Computed values

According to PW6B95-D3(BJ)//ωB97X-D3(BJ), vapor-phase SiF2 insertion into a bond of SiH2I2 producing SiH2ISiF2I (remark: the same calculation in ωB97M-V missed its lab check on activation energies) has an activation enthalpy ΔH‡ at 298 K for the singlet pathway from isolated reactants of 39.3 kJ/mol. According to r²SCAN-D4//ωB97X-D3(BJ), the gas-phase protolysis MoH2(EtCp)2 + HCl → MoH2(EtCp)Cl + EtCpH (EtCpH: 1-ethylcyclopentadiene) (remark: the same calculation in ωB97M-V missed its lab check on activation energies; the saddle lies below the separated products) has an activation enthalpy ΔH‡ at 298 K for the singlet pathway from isolated reactants of 83.3 kJ/mol. According to CCSD(T)//ωB97X-D3(BJ), the gas-phase protolysis SiCl(CH3)2(OCH3) + CH3OH → SiCl(CH3)(OCH3)2 + CH4 (remark: the same calculation in ωB97M-V missed its lab check on activation energies) has an activation enthalpy ΔH‡ at 298 K for the singlet pathway from isolated reactants of 157.9 kJ/mol. At the r²SCAN-D4//ωB97X-D3(BJ) level, the gas-phase protolysis Sn(CH3)4 + N2H4 → Sn(NH2NH)(CH3)3 + CH4 (remark: the same calculation in ωB97M-V missed its lab check on activation energies) shows an activation enthalpy ΔH‡ at 298 K for the singlet pathway from isolated reactants of 146.2 kJ/mol. According to PW6B95-D3(BJ)//ωB97X-D3(BJ), the gas-phase abstraction Mo((CH3)3CN)2Cl2 + CH3 → Mo(CH3C(CH2)(CH3)N)((CH3)3CN)Cl2 + CH4 (remark: the same calculation in ωB97M-V missed its lab check on activation energies) has an activation enthalpy at 298 K relative to the separated reactants on the doublet surface of 41.1 kJ/mol. At the PW6B95-D3(BJ)//ωB97X-D3(BJ) level, the gas-phase oxidative addition Rh(MeCp) + CH3OH → RhH(CH3O)(MeCp) (remark: the same calculation in ωB97M-V missed its lab check on activation energies) shows an activation enthalpy ΔH‡ at 298 K for the singlet pathway from isolated reactants of 3.5 kJ/mol. According to r²SCAN-D4//ωB97X-D3(BJ), the gas-phase protolysis Ti(N(CH3)2)3Cp + N2H4 → Ti(N(CH3)2)3(NH2NH) + CpH (remark: the same calculation in ωB97M-V missed its lab check on activation energies; part of the path wasn't followed, so the barrier may be higher) has an activation enthalpy ΔH‡ at 298 K for the singlet pathway from isolated reactants of 54.1 kJ/mol. According to ωB97M-V//ωB97X-D3(BJ), the gas-phase protolysis TiCpCl3 + HI → TiCpCl2I + HCl (remark: this method missed its lab check on activation energies) has an activation enthalpy ΔH‡ at 298 K for the singlet pathway from isolated reactants of 70.6 kJ/mol.